DFT results

Compound & Space group & Method & Result \\
\hline
GdIrBN & P4/nmm & r2SCAN meta-GGA & states at the Fermi level per eV per atom of its element (Gd 5d) 0.13; states at the Fermi level per eV per atom of its element (Gd 4f) 0.012; states at the Fermi level per eV per atom of its element (Ir 5d) 0.27; states at the Fermi level per eV per atom of its element (B 2p) 0.055; states at the Fermi level per eV per atom of its element (N 2p) 0.025 \\
monoclinic IrNb$_{3}$S$_{8}$ & #12 & r2SCAN+rVV10 & states at the Fermi level per eV per atom of its element (Ir 5d) 0.15; states at the Fermi level per eV per atom of its element (Nb 4d) 0.56; states at the Fermi level per eV per atom of its element (S 3p) 0.15 \\
tetragonal Yb$_{5}$Au$_{3}$ & #140 & r2SCAN meta-GGA & states at the Fermi level per eV per atom of its element (Yb 5d) 0.56; states at the Fermi level per eV per atom of its element (Yb 4f) 0.62; states at the Fermi level per eV per atom of its element (Au 5d) 0.056 \\
orthorhombic Ca$_{2}$La$_{3}$Mg$_{2}$ & #65 & r2SCAN meta-GGA & states at the Fermi level per eV per atom of its element (Ca 3d) 0.76; states at the Fermi level per eV per atom of its element (La 5d) 1.29; states at the Fermi level per eV per atom of its element (La 4f) 0.13 \\
tetragonal BaRhBN & #129 & r2SCAN meta-GGA & states at the Fermi level per eV per atom of its element (Ba 5d) 0.10; states at the Fermi level per eV per atom of its element (Rh 4d) 1.26; states at the Fermi level per eV per atom of its element (B 2p) 0.079; states at the Fermi level per eV per atom of its element (N 2p) 0.50 \\
orthorhombic Rh$_{5}$Ga$_{2}$As & #55 & r2SCAN meta-GGA & states at the Fermi level per eV per atom of its element (Rh 4d) 0.97; states at the Fermi level per eV per atom of its element (Ga 4s) 0.020; states at the Fermi level per eV per atom of its element (Ga 4p) 0.069; states at the Fermi level per eV per atom of its element (As 4s) 0.027; states at the Fermi level per eV per atom of its element (As 4p) 0.15 \\
SrRh5Sb3 & Cmcm & r2SCAN meta-GGA & states at the Fermi level per eV per atom of its element (Sr 4d) 0.19; states at the Fermi level per eV per atom of its element (Rh 4d) 0.57; states at the Fermi level per eV per atom of its element (Sb 5s) 0.023; states at the Fermi level per eV per atom of its element (Sb 5p) 0.30 \\
Ca6RhSb2 & P-62m & r2SCAN+rVV10 & states at the Fermi level per eV per atom of its element (Ca 3d) 0.23; states at the Fermi level per eV per atom of its element (Rh 4d) 0.055; states at the Fermi level per eV per atom of its element (Sb 5s) 0.015; states at the Fermi level per eV per atom of its element (Sb 5p) 0.12 \\
tetragonal Co$_{2}$RuIr$_{9}$ & #123 & r2SCAN meta-GGA & states at the Fermi level per eV per atom of its element (Co 3d) 0.99; states at the Fermi level per eV per atom of its element (Ru 4d) 0.88; states at the Fermi level per eV per atom of its element (Ir 5d) 0.76 \\
tetragonal Pd$_{12}$CuGa$_{3}$ & #123 & r2SCAN meta-GGA & states at the Fermi level per eV per atom of its element (Pd 4d) 0.87; states at the Fermi level per eV per atom of its element (Cu 3d) 0.27; states at the Fermi level per eV per atom of its element (Ga 4s) 0.17; states at the Fermi level per eV per atom of its element (Ga 4p) 0.16 \\
rhombohedral Mn$_{2}$AlC & #160 & r2SCAN meta-GGA & states at the Fermi level per eV per atom of its element (Mn 3d) 0.57; states at the Fermi level per eV per atom of its element (Al 3p) 0.11; states at the Fermi level per eV per atom of its element (C 2p) 0.042 \\
hexagonal CaYS$_{2}$ & #194 & r2SCAN meta-GGA & states at the Fermi level per eV per atom of its element (Ca 3d) 0.35; states at the Fermi level per eV per atom of its element (Y 4d) 0.77; states at the Fermi level per eV per atom of its element (S 3p) 0.058 \\
orthorhombic MnFe$_{6}$Ge$_{6}$ & #71 & r2SCAN meta-GGA & states at the Fermi level per eV per atom of its element (Mn 3d) 0.28; states at the Fermi level per eV per atom of its element (Fe 3d) 0.52; states at the Fermi level per eV per atom of its element (Ge 4s) 0.065; states at the Fermi level per eV per atom of its element (Ge 4p) 0.18 \\
orthorhombic MnFeAl$_{2}$ & #47 & r2SCAN meta-GGA & states at the Fermi level per eV per atom of its element (Mn 3d) 0.67; states at the Fermi level per eV per atom of its element (Fe 3d) 0.53; states at the Fermi level per eV per atom of its element (Al 3p) 0.13 \\
rhombohedral TiTe$_{2}$ & #166 & r2SCAN+rVV10 & states at the Fermi level per eV per atom of its element (Ti 3d) 0.95; states at the Fermi level per eV per atom of its element (Te 5s) 0.007; states at the Fermi level per eV per atom of its element (Te 5p) 0.11 \\
CaMg4Ga2 & Cmmm & r2SCAN meta-GGA & states at the Fermi level per eV per atom of its element (Ca 3d) 0.33; states at the Fermi level per eV per atom of its element (Ga 4s) 0.056; states at the Fermi level per eV per atom of its element (Ga 4p) 0.52 \\